DFT results

compound	space group	case	functional	remark	result	experiment
Ga6AlSb7	Cm	-	PET-OMat-S (machine-learned potential)	without LO-TO splitting	highest optical phonon frequency at Γ 309 cm^-1	-
Hf2V2Si3Ge	Pm, monoclinic	(001) biaxial strain, ε = +2.4%	GGA-PBE	-	average DOS within approximately ±0.2 eV of the Fermi level 0.632 states/eV per atom; strain energy per atom 12.56 meV/atom; mean in-plane stress σ∥ (positive = tensile) 5.070 GPa	-
MnFeNi6	P4/mmm, tetragonal	(001) biaxial strain, ε = +0.8%	MEAM (force field)	-	V/N 11.3 Å3/atom	-
GaAl5As6	Pm, monoclinic	-	DFT-LDA	doubtful: it includes the strain energy of another functional's geometry	ΔHf -0.47 eV atom⁻¹	-
Ba4As2O	I4/mmm, tetragonal	cell parameters taken from Sr4As2O	GGA-PBE	doubtful: the gap is so narrow that the bands may be inverted	electron effective mass m* 0.07 m₀	-
ScAl3N4	Pm-3m, cubic	-	PW91	-	V/N 9.4 Å3/atom	-
Hg6SeS2Te3	P31m, trigonal	-	PET-OMat-S (machine-learned potential)	-	K0 39 GPa	-
SnPtS4	P2/m, monoclinic	(100) biaxial strain, ε = +2%	HSE06@PBE	-	calculated bandgap energy 1.02 eV	-
Mg4SSe3	P-6m2, hexagonal	-	DFT-LDA	-	calculated bandgap energy 2.15 eV	-
HfZrNb2O8	Cm, monoclinic	-	MACE-MPA-0 (machine-learned potential)	without LO-TO splitting	highest optical phonon frequency at Γ 566 cm^-1	-
lithium tetrathiophosphate	I-42m, tetragonal	-	GGA-PBE	-	calculated lowest direct bandgap 2.786 eV	-
carborundum	R-3m, rhombohedral	-	rev-vdW-DF2	-	ΔHf 0.46 eV atom⁻¹	SiC (cubic, beta, F-43m): formation enthalpy -65.3 kJ/mol (298.15 K)